First-principles data

CoPt$_{3}$, slab cut parallel to the (111) plane, ~11 Å thick
functional: HSE03
work function: 5.26 eV